ωB97M-V//PBE0-D3(BJ) run on the gas-phase reaction Ru(EtCp)2 → Ru(cyclo[C(CH2)CHCHCHCH])(EtCp) + CH3 (remark: not checked against measurements) finished: 298 K enthalpy of reaction = 342.2 kJ mol⁻¹
ωB97X-D3(BJ) run on gaseous GeBr3I, name: tribromoiodogermane finished: distance between the central Ge atom and a coordinating Br atom = 2.268 Å, Ge–I distance = 2.454 Å, Br–Ge–Br angle = 109 degrees, angle between the Ge–Br and Ge–I bonds = 110 degrees